CuSO4 (space group P21/m), sheet, 1 layer; r2SCAN+D3(BJ) (remark: not the ground state); EA: 6.52 eV